{"compound": "Mg2SiGeSb4", "space_group": "No. 82", "method": "SevenNet-l3i5 (machine-learned potential)", "formation energy [eV per atom]": -0.05}
{"compound": "ZrWSi2", "space_group": "No. 44", "method": "r2SCAN+D3(BJ)-ATM+SOC", "formation energy [eV per atom]": -0.19}
{"compound": "RbNCO", "space_group": "No. 160", "method": "HSE06", "formation energy [eV per atom]": -1.02}
{"compound": "ordered Pt5Si0.5Ge0.5", "space_group": "No. 2", "method": "PET-OMAD-S (machine-learned potential)", "remark": "doubtful: it relaxed to a cell whose proportions differ from the given one's by over 8%", "formation energy [eV per atom]": -0.24}
{"compound": "La4AsPBr4", "space_group": "No. 12", "method": "BEEF-vdW", "formation energy [eV per atom]": -1.95}
{"compound": "GaMn2AgTe4", "space_group": "No. 121", "method": "MACE-MPA-0 (machine-learned potential)", "remark": "not the ground state", "formation energy [eV per atom]": -0.25}
{"compound": "HgAg2SiTeSe3", "space_group": "No. 31", "method": "LDA", "remark": "doubtful: it includes the strain energy of another functional's geometry", "formation energy [eV per atom]": -0.16}
{"compound": "CoRhMnSi", "space_group": "No. 216", "method": "PBEsol", "formation energy [eV per atom]": -0.48}
{"compound": "Ni2PtSc3", "space_group": "No. 123", "method": "HSE06", "formation energy [eV per atom]": -0.80}
{"compound": "BiIn2LiS2", "space_group": "No. 119", "method": "vdW-DF-cx", "formation energy [eV per atom]": -0.58}
{"compound": "Ga2In3AsSb4", "space_group": "No. 160", "method": "OFR2", "remark": "doubtful: it includes the strain energy of another functional's geometry", "formation energy [eV per atom]": -0.19}
{"compound": "ordered Zr0.5Ti0.5Zn2", "space_group": "No. 47", "method": "SevenNet-l3i5 (machine-learned potential)", "formation energy [eV per atom]": -0.29}
{"compound": "RbLiS", "space_group": "No. 131", "method": "PBEsol", "formation energy [eV per atom]": -0.85}
{"compound": "Ta2TiZrSi2", "space_group": "No. 99", "method": "r²SCAN", "formation energy [eV per atom]": -0.64}
{"compound": "Ni2CuW", "space_group": "No. 119", "method": "PBEsol", "formation energy [eV per atom]": 0.11}
{"compound": "NiRhW6", "space_group": "No. 200", "method": "MACE-MPA-0 (machine-learned potential)", "formation energy [eV per atom]": 0.07}
{"compound": "GdOBr", "space_group": "No. 129", "method": "SevenNet-0 (machine-learned potential)", "formation energy [eV per atom]": -2.11}
{"compound": "AgNb2", "space_group": "No. 139", "method": "PBEsol", "formation energy [eV per atom]": 0.11}
{"compound": "BiSrSe3", "space_group": "No. 12", "method": "r²SCAN", "formation energy [eV per atom]": -1.06}
{"compound": "ScKFr2Br2Cl4", "space_group": "No. 139", "method": "r2SCAN+SOC", "formation energy [eV per atom]": -2.32}
{"compound": "AgCuTe4O10", "space_group": "No. 2", "method": "MACE-MPA-0+D3(BJ) (machine-learned potential)", "formation energy [eV per atom]": -1.04}
{"compound": "Sc4Zn3Si", "space_group": "R-3m", "method": "r²SCAN", "formation energy [eV per atom]": -0.50}
{"compound": "Ca2NH", "space_group": "No. 164", "method": "SCAN+rVV10", "formation energy [eV per atom]": -0.91}
{"compound": "CdPb3Se3Te", "space_group": "No. 160", "method": "HSE06", "formation energy [eV per atom]": -0.55}